Calculated properties

Crystal, Symmetry, System, Theory, Remark, Result, experimental value
BaZn2AlSn, I4mm, "(100) surface, 9.2 Å film", DFT-PBEsol, -, surface energy 0.83 J/m², -
Ba₃In₂Ge₂ (barium indium germanide), "Immm, No. 71", "(1 0 0) facet, t_film = 8.9 Å", WC, doubtful: it includes the strain energy of another functional's geometry, surface energy 0.78 J/m², -
D019 Ti₃In, -, "Bi_In, 1 of 6 replaced", TM, doubtful: it includes the strain energy of another functional's geometry, substitution energy E_sub -0.09 eV, -
CoNbGe2, P4/nmm, "(101) surface, 13.5 Å film", DFT (LDA), -, electronic DOS in a window of about ±0.2 eV centered on the Fermi energy 0.617 states/eV per atom, -
CoAl₃ intermetallic, "P6₃/mmc, No. 194", "(0001) facet, t_film = 7.5 Å", MEAM (force field), -, surface energy 1.34 J/m², -
YZrPSe, "R3m, No. 160", "V_P×, cell size N_atoms = 28", DFT-HSE06, -, electronic DOS in a window of about ±0.4 eV centered on the Fermi energy 0.370 states/eV per atom, -
WMoGe₂Si₂, "P4/mmm, No. 123", "(1 1 0) facet, t_film = 4.6 Å", DFT-HSE06, -, work function 4.49 eV, -
Hf₅TiN₅ (hafnium titanium nitride), "C2/m, No. 12", "V_N× (site 1 of 3), relative to the pure elements, supercell of 33 atoms", BEEF-vdW, doubtful: it includes the strain energy of another functional's geometry, ΔEf 3.13 eV, -
Fr₂KAlCl₆ (francium potassium aluminum chloride), "Fm3̄m, No. 225", -, PET-MAD-S 1.6 (machine-learned potential), -, frequency of the lowest Γ-point optical mode (negative values denote imaginary frequencies) 37.19 cm⁻¹, -
Hf3PtS8, P2/m, "sheet, 2 layers", r2SCAN+D3(BJ), -, directionally averaged hole effective mass (harmonic mean) 0.500 m_e, -
Sc₂CuNi₅Ge (scandium copper nickel germanide), "Cm, No. 8", -, DFT-PBEsol, -, ΔEf -0.44 eV/atom, -
La₄B₂N₅, "C2/m, No. 12", -, DFT-PBEsol, -, ΔEf -1.47 eV/atom, -
Ag₂Zn₂Sn intermetallic, "P4/mbm, No. 127", -, DFT-r2SCAN, -, electronic DOS in a window of about ±0.2 eV centered on the Fermi energy 0.277 states/eV per atom, -
Ta2Ru, I4/mmm, -, HISS+SOC, -, electronic DOS in a window of about ±0.2 eV centered on the Fermi energy 0.448 states/eV per atom; average band velocity magnitude at EF 5.517 10⁵ m/s, -
CaY₃ intermetallic, "P6̄m2, No. 187", "(112̄0) facet, t_film = 7.2 Å", DFT-r2SCAN, -, electronic DOS in a window of about ±0.2 eV centered on the Fermi energy 1.783 states/eV per atom, -
Ti₂Co₃NiSi₃Ge, "P1, No. 1", -, DFT-PBEsol, -, average volume per atom 12.8 Å³ per atom, -
VSn₂ intermetallic, "P6₄22, No. 181", "(0001) facet, t_film = 12.1 Å", DFT-PBEsol, doubtful, surface energy 1.03 J/m², -
BaSr₂Zn intermetallic, "C2/m, No. 12", "Mg_Zn, 1 of 8 replaced", HSEsol, -, electronic DOS in a window of about ±0.4 eV centered on the Fermi energy 0.852 states/eV per atom, -
strontium titanium oxide, "R3̄, No. 148", "(112̄0) facet, t_film = 10.7 Å", r2SCAN+D3(BJ)-ATM+SOC, -, conduction band minimum below the vacuum level 2.01 eV, SrTiO3 (Pm-3m): electron affinity 3.9 eV
Sr2Ni2As2N, C2/m, "(010) surface, 4.0 Å film", DFT-HSE06, -, work function 2.66 eV, -
Sc2As, P4/nmm, -, vdW-DF-cx, doubtful: it includes the strain energy of another functional's geometry, ΔEf -1.04 eV/atom, -
Mo₁₀Si₅P, "C2, No. 5", "Si_Mo× (6-fold site), relative to the pure elements, supercell of 32 atoms", DFT (LDA), doubtful: it includes the strain energy of another functional's geometry, ΔEf 0.66 eV, -
LaAg₆Al₆ intermetallic, "C2/m, No. 12", "V_Ag× (site 1 of 3), relative to the pure elements, supercell of 26 atoms", PET-OMat-S (machine-learned potential), -, ΔEf 0.71 eV, -
ZrCrB, P4/nmm, "neutral B interstitial, 24-atom cell", optB88-vdW, -, electronic DOS in a window of about ±0.4 eV centered on the Fermi energy 0.529 states/eV per atom, -